DFT results

| formula | symmetry | case | method | result |
|---|---|---|---|---|
| hexagonal Si3Ti5 | - | Nb on the Ti site (15-fold site), dopant: Nb, 5% | MVS | density of states N(E) averaged over approximately E_F ± 0.4 eV 0.668 states/eV per atom |
| La4Ag2O | I4/mmm | (001) surface, 15.1 Å film | r²SCAN+D4 | density of states N(E) averaged over approximately E_F ± 0.2 eV 0.834 states/eV per atom |